First-principles data

When a neutral Te vacancy defect (Vac$_{Te}$) (site 2 of 2) in Mg$_5$Se$_2$Te$_3$ in C2/m (40 atoms/cell) is calculated with PBE (remark: doubtful), the net spin magnetization integrated over the cell is 0.497 μB and the highest spin moment of any atom is 0.009 μB. When Cl2 Mo1 P2 W1 in P3m1 is calculated with PBE+D3(BJ), the cell length a is 3.123 angstrom and the lattice constant c is 12.35 angstrom. When a neutral interstitial H atom (H$_{i}$) in rutile TiO$_2$ (24-atom supercell, O-rich conditions) is calculated with PBEsol, the defect formation energy is 0.15 eV. We ran r2SCAN on MgAlB$_4$ in Immm and found that its cell length a is 3.039 angstrom, its b is 5.248 angstrom and its lattice constant c is 6.660 angstrom. When the Ti$_2$SiGe (100) surface in Pmn2$_1$ (3.7 Å thick) is calculated with r2SCAN, the electronic density of states near the Fermi level (within about 0.2 eV) is 0.702 states/eV per atom. We ran r2SCAN on the PtPdGeSi (010) surface in Pmc2$_1$ (6.1 Å thick) and found that its mean nearest-neighbor separation is 2.422 angstrom, its slab thickness d between the centres of the outermost atoms is 4.827 angstrom and its shortest interatomic distance is 2.362 angstrom. When HFeSe$_2$ in Pnnm is calculated with PET-OMat-S (machine-learned potential), the cell volume per atom is 14.1 A^3/atom. We ran r2SCAN+D3(BJ) on I substituting for Se (site 2 of 2) in Hf2SSe2Te in P3m1 (5.56% I) (remark: doubtful) and found that its electronic density of states near the Fermi level (within about 0.4 eV) is 0.154 states/eV per atom. When HfZrS$_2$Se$_2$ in Cm is calculated with PBE+D3(BJ), the cell volume per atom is 23.0 A^3/atom. When Nb incorporated on the Ta sublattice (Nb$_{Ta}$) in TaSiAs in P4/nmm (1 out of 8) is calculated with TPSS (remark: doubtful: it includes the strain energy of another functional's geometry), the ΔE$_{sub}$ is -0.32 eV. When a two-dimensional crystal of InBr$_3$ in C2/m (1 monolayer) is calculated with HSE06@PBE (remark: doubtful: the k-points may have missed a band edge, or a crossing of bands), the calculated VBM–CBM gap is 4.18 eV. We ran r2SCAN on N incorporated on the C sublattice (N$_{C}$) in Ti$_3$C$_2$F in P$\bar{4}$m2 (doped with 25% nitrogen) and found that its electronic density of states near the Fermi level (within about 0.4 eV) is 0.622 states/eV per atom. We ran PBE on Se incorporated on the Cl sublattice (Se$_{Cl}$) in antiperovskite Li$_3$OCl (1 out of 8) (remark: doubtful: it includes the strain energy of another functional's geometry) and found that its ΔE$_{sub}$ is 2.74 eV. When a neutral Cd vacancy defect (Vac$_{Cd}$) in beta-CdH$_2$O$_2$ (30 atoms/cell) is calculated with r2SCAN+rVV10, the net spin magnetization integrated over the cell is 2 μB and the highest spin moment of any atom is 0.261 μB. We ran PBEsol on Au$_5$Ag in C2/m and found that its cell length a is 9.545 angstrom, its b is 2.892 angstrom, its lattice constant c is 8.140 angstrom, its mass density is 17.86 g/cc, its mean nearest-neighbor separation is 2.870 angstrom and its interaxial angle β in the conventional cell is 115.3 deg. When a neutral Se vacancy defect (Vac$_{Se}$) (site 3 of 4) in NbWMo$_2$Se$_8$ in P$\bar{6}$m2 (36 atoms/cell) is calculated with GFN1-xTB (tight binding), the electronic density of states near the Fermi level (within about 0.4 eV) is 0.373 states/eV per atom. When the SrGa$_4$ (100) surface in I4/mmm (8.8 Å thick) is calculated with PBEsol, the surface energy σ is 0.78 J/m2. When Li incorporated on the Cu sublattice (Li$_{Cu}$) in theta-CuGa$_2$ in P4/mmm (1 out of 8) is calculated with r2SCAN (remark: doubtful: it includes the strain energy of another functional's geometry), the ΔE$_{sub}$ is -0.18 eV. When the α-Cr (001) surface (12.7 Å thick) is calculated with LDA (remark: doubtful), the calculated VBM–CBM gap is 0.00 eV. When bulk Cr (bcc, Im-3m) is measured, the band gap is 0 eV (a metal, no gap). We ran PBEsol on the (110) surface of rock-salt CdS in Fm-3m (5.7 Å film) and found that its surface energy σ is 0.83 J/m2. When a neutral O vacancy defect (Vac$_{O}$) (next to 1 Ru and 2 Ti) in TiRuO$_4$ in P$\bar{4}$2$_1$m (24 atoms/cell) is calculated with PBEsol, the electronic density of states near the Fermi level (within about 0.4 eV) is 0.428 states/eV per atom. When a two-dimensional crystal of SiS$_2$ in P4$_2$/nmc (4L) is calculated with RPBE+D3, the valence band maximum below the vacuum level is 5.54 eV. We ran LDA on Mn at a substitutional site (Mn$_{Nb}$) in bcc Nb (doped with 3.12% manganese) and found that its cell length a is 3.232 angstrom, its avg. dopant–NN distance (8 neighbors) is 2.712 angstrom and its change in cell volume per atom is -1.238 %. When a two-dimensional crystal of ε-MoO$_3$ (2L) is calculated with PBEsol, the electron affinity is 6.67 eV. In the lab, MoO3 (Pnma) shows an electron affinity of 6.4 eV.